When TiN: the TiN(001) surface with 1 Cl, 1 O and 1 H added, and 1 Ti removed, structure fdc45f is calculated with r²SCAN, the energy change from the start is 0.10 eV. When the silicon (001) surface after addition of 1 B, 2 P and 2 H and removal of 2 Si (geometry 518438) is calculated with PBEsol, the energy change from the start is -0.46 eV. We ran PBEsol on the defect complex formed in monoclinic HfO<sub>2</sub> by removing 1 O and inserting 1 Cu, 1 F and 1 H (+1 charge state, configuration 091560) and found that its energy change from the start is -1.80 eV. We ran r²SCAN on SiO2: α-quartz with 1 N and 2 Si added, and 1 O removed, in charge state −1, structure efda2a and found that its energy change from the start is -6.97 eV. We ran PBEsol on BN: monolayer hexagonal BN with 2 C and 1 Si added, and 1 B and 1 N removed, structure b9b36c and found that its energy change from the start is -0.94 eV. When InP: InP with 2 N added, and 2 In and 1 P removed, structure 43dad5 is calculated with PBEsol, the energy change from the start is 0.08 eV. We ran r²SCAN on WS2: monolayer WS2 with 4 O added and 1 S removed, structure 516f86 and found that its energy change from the start is -5.62 eV. When GaN: the GaN(10−10) surface with 2 Cl and 1 H added, structure 54b3a6 is calculated with PBEsol, the energy change from the start is 0.00 eV. We ran PBEsol on SiC: 4H-SiC with 2 Al, 1 C and 1 N added, and 2 Si removed, in charge state −2, structure 21e48a and found that its energy change from the start is -4.79 eV. When MgO: MgO with 1 B and 2 H added, and 1 Mg removed, in charge state +1, structure f63771 is calculated with PBEsol, the energy change from the start is 0.00 eV. We ran r²SCAN on Ru: the Ru(0001) surface with 1 N, 1 O, 1 Ru and 1 H added, structure 3b9266 and found that its energy change from the start is 0.25 eV.